compound	case	functional	remark	mean electron reflection probability (incident from the lower V) [%]	mean electron reflection probability (incident from the upper Ir) [%]
the bcc V(110) / fcc Ir(111) junction	listed from the bottom up, matched at 15:14 surface cells, strained by up to 1.8%, close-packed rows parallel	r2SCAN + Landauer transport	this method missed its lab check; an idealized interface; may not be converged; its magnetic state is unsure	60.7	70.2